First-principles data

Q: What does r²SCAN give for a neutral native strontium interstitial (Sr(i)) in rhombohedral Ba3SrPt3 in R-3, no. 148 (28 atoms per supercell)?
A: The density of states within about 0.4 eV of the Fermi energy is 0.482 states/eV per atom.